Compound; lab value; Functional; Bulk modulus B0 [GPa]
Mn2O4Si olivine; bulk modulus 128.9 GPa (300 K, adiabatic, isotropic average); r²SCAN+U; 129